Calculated properties

| formula | symmetry | case | functional | remark | ΔE_sub [eV] |
|---|---|---|---|---|---|
| triclinic Pd13B2 | P-1 | substitutional platinum impurity at the palladium site (PtPd) (site 6 of 7), 1 of 26 replaced | r2SCAN-L | doubtful: it includes the strain energy of another functional's geometry | -0.01 |
| monoclinic NbTe4 | C2/c | substitutional rhodium impurity at the niobium site (RhNb), 1 of 6 replaced | r2SCAN meta-GGA | doubtful: it includes the strain energy of another functional's geometry | 2.50 |
| orthorhombic ordered In0.75Ga0.25Se | Pmm2 | substitutional tin impurity at the gallium site (SnGa), 1 of 4 replaced | rev-vdW-DF2 | doubtful | 0.92 |
| monoclinic AuCuTeSe3 | P21/m | substitutional niobium impurity at the tellurium site (NbTe), 1 of 4 replaced | r2SCAN meta-GGA | - | 1.78 |
| orthorhombic NbVO5 | Pnma | substitutional carbon impurity at the oxygen site (C(O)) (site 3 of 4), 1 of 20 replaced | HSE06 hybrid DFT | - | 7.80 |
| 211 MAX phase Ti2AlC | - | substitutional cobalt impurity at the titanium site (CoTi), 1 of 16 replaced | DFT (PBEsol) | - | 2.24 |
| L12 TiIr3 | Pm-3m | Rh substituting for Ti, 1 in 8 | DFT (PBEsol) | - | 3.23 |
| tetragonal ordered SrPd2P0.5Sb1.5 | P-4m2 | substitutional tin impurity at the antimony site (SnSb) (4-fold site), 1 of 12 replaced | r2SCAN+SOC | doubtful: it includes the strain energy of another functional's geometry | 0.21 |
| cubic InGa2 | Fd-3m | substitutional lead impurity at the indium site (PbIn), 1 of 8 replaced | HSE06 hybrid DFT | - | 0.03 |
| tetragonal Pt3Cu2Al3 | P4mm | substitutional cadmium impurity at the copper site (CdCu) (next to 8 Al and 4 Pt), 1 of 8 replaced | r2SCAN meta-GGA | - | 0.82 |
| Ca2AgCu4As3 | C222 | Si substituting for As (4-fold site), 1 in 9 | HSE06 hybrid DFT | - | 0.74 |
| tetragonal PdPtNi2Ge2 | P4mm | substitutional gold impurity at the palladium site (AuPd), 1 of 4 replaced | DFT (PBEsol) | - | 1.42 |
| rhombohedral ZnWF6 | R-3 | substitutional chromium impurity at the tungsten site (CrW), 1 of 4 replaced | DFT (PBEsol) | - | -4.66 |
| monoclinic InGa5Sb6 | P2 | substitutional phosphorus impurity at the antimony site (PSb) (next to 3 Ga and 1 In), 1 of 12 replaced | r2SCAN+D3(BJ) | - | -0.20 |
| trigonal Cr4TiSe8 | P-3m1 | substitutional arsenic impurity at the selenium site (AsSe) (4-fold site), 1 of 16 replaced | HSE06 hybrid DFT | - | 1.55 |
| gamma-TeO2 | P212121 | substitutional selenium impurity at the oxygen site (SeO) (next to 1 Te), 1 of 16 replaced | r2SCAN+D3(BJ) | doubtful: it includes the strain energy of another functional's geometry | 2.52 |
| tetragonal AuCu2Zn | I4/mmm | substitutional gallium impurity at the gold site (GaAu), 1 of 8 replaced | HSE06 hybrid DFT | - | 0.15 |
| trigonal ZrSnS2Se2 | P3m1 | substitutional arsenic impurity at the sulfur site (AsS) (next to 3 Zr), 1 of 8 replaced | vdW-DF-cx | doubtful: it includes the strain energy of another functional's geometry | 2.63 |
| Ga4Al2P3Sb3 | P3m1 | Pb substituting for Ga (site 2 of 4), 1 in 12 | DFT (PBEsol) | doubtful | 1.67 |
| hexagonal Bi2Ge3O9 | P63/m | substitutional rhenium impurity at the bismuth site (ReBi), 1 of 4 replaced | HSE06 hybrid DFT | - | 3.66 |
| rhombohedral Ca2Mg3Ga | R-3m | substitutional tin impurity at the gallium site (SnGa), 1 of 4 replaced | HSE06 hybrid DFT | - | -0.51 |
| Mg2ZrRh | F-43m | In substituting for Mg (next to 4 Mg and 4 Zr), 1 in 16 | r2SCAN+SOC | - | -0.72 |
| orthorhombic Cu2SiS3 | Fdd2 | substitutional tellurium impurity at the sulfur site (TeS) (site 3 of 3), 1 of 12 replaced | DFT (PBEsol) | - | 1.12 |
| monoclinic SbTeSe | C2/m | substitutional carbon impurity at the antimony site (CSb), 1 of 12 replaced | HSE06 hybrid DFT | - | 3.97 |